Calculated properties

[PBE+D3(BJ)] Mg3Zn2O5(001) (Immm, no. 71), film thickness 22.5 Å: VBM depth below vacuum = 4.26 eV
[LDA] C54 titanium disilicide(001) (Fddd, no. 70), film thickness 4.2 Å: average nearest-neighbor distance = 2.455 angstrom, extent of the slab's atomic coordinates along the surface normal = 2.193 angstrom, smallest interatomic separation = 2.429 angstrom
[rVV10] TiNbSi4 (F222, no. 22), neutral Ti_{Nb} defect, vs. pure elements, 36 atoms/cell (remark: doubtful: it includes the strain energy of another functional's geometry): E_form = -0.18 eV
[PBE] TiCu2Al (P4mm), (110) surface, 10.3 Å film: E_surf = 1.51 J m⁻²
[PBE] Cd5Hg2SeTe6 (Imm2, no. 44), Bi_{Te} defect (site 1 of 3), 1 of 12 replaced: substitutional energy = 1.65 eV
[PW91] Co2AlFe (P4/mmm, no. 123): calculated energy band gap = 0.00 eV
[PBEsol] TiAl2(001) (Cmcm, no. 63), film thickness 7.5 Å: average nearest-neighbor distance = 2.706 angstrom, extent of the slab's atomic coordinates along the surface normal = 5.660 angstrom, smallest interatomic separation = 2.668 angstrom
[PW91] AgS (C2/c), (010) surface, 8.5 Å film: electron work function = 5.19 eV
[r2SCAN] lead fluoride (PbF2) (Fm-3m, no. 225), Sb_{Pb} defect, 1 of 8 replaced: lattice parameter a = 5.967 angstrom, average bond length at the dopant site (8 nearest neighbors) = 2.750 angstrom, ΔV_atom/V_atom = 2.455 %
[PBE] CdHg3Te4 (P-43m, no. 215), As_{Te} defect, As doping level: 12.5% (remark: doubtful): total spin magnetic moment of the cell = 0.030 μB, maximum local spin moment = 0.003 μB
[HSE06] Pb4SnSe5(100) (I4/mmm, no. 139), film thickness 8.6 Å: conduction band minimum below the vacuum level = 3.50 eV
[PET-OMat-S+D3(BJ) (machine-learned potential)] rhodium(III) oxide (Rh2O3) (R-3c, no. 167), (0001) face, film thickness 4.7 Å: E_surf = 1.36 J m⁻²
[PBE] In6AsP2Sb3 (P31m, no. 157): mean atomic volume = 31.8 Å³/atom
[WC] iron (Fe), (110) thin film, roughly 8 Å in thickness, outermost Fe sites occupied by Co: near-Fermi-level density of states (DOS, window half-width ≈ 0.2 eV) = 1.023 states/eV per atom, near-EF spin polarization = -63.08 %, maximum local spin moment = 2.533 μB
[vdW-DF-cx] In4ICl3, 2D form (remark: doubtful: it includes the strain energy of another functional's geometry): mixing energy relative to isostructural InI and InCl sheets = 35.50 meV/atom
[PBEsol] hexagonal nickel selenide, In_{Ni} defect, 1 of 16 replaced (remark: doubtful: it includes the strain energy of another functional's geometry): substitutional energy = 0.99 eV
[PBE] Cd2Zn4S3Te2Se (Cm): calculated energy band gap = 0.28 eV
[HSE06] indium antimonide (InSb), (110) face, film thickness 13.9 Å: VBM depth below vacuum = 4.88 eV; vs experiment: ionisation energy = 4.77 eV (single crystal, (110) face, 300 K, p-type, 5e14 cm-3, photoelectric emission)
[PBEsol] GeSi5N8 (I-4, no. 82), neutral V_{N} defect (next to 3 Si), vs. pure elements, 28 atoms/cell (remark: doubtful): E_form = 5.27 eV
[PW91] barium sulfide (BaS), (110) thin film, thickness ≈ 11 Å: conduction band minimum below the vacuum level = 2.00 eV
[PBEsol] Ta3WC4 (Pm-3m) (remark: doubtful: the cell and its end members may not have kept one structure): excess enthalpy over a mechanical mixture of Fm-3m TaC and Fm-3m WC = 8.894 meV/atom
[PBEsol] Ge2N2O(010) (Cc, no. 9), film thickness 10.8 Å: average nearest-neighbor distance = 1.797 angstrom, extent of the slab's atomic coordinates along the surface normal = 9.867 angstrom, smallest interatomic separation = 1.734 angstrom
[rVV10] HfZr2TiSi4 (Pm, no. 6), neutral Si_{i} defect, supercell size: 32 atoms: near-Fermi-level density of states (DOS, window half-width ≈ 0.4 eV) = 0.367 states/eV per atom
[PBEsol] SnSi3 (Fmm2, no. 42), Ga_{Sn} defect, Ga doping level: 12.5% (remark: doubtful): average bond length at the dopant site (4 nearest neighbors) = 2.426 angstrom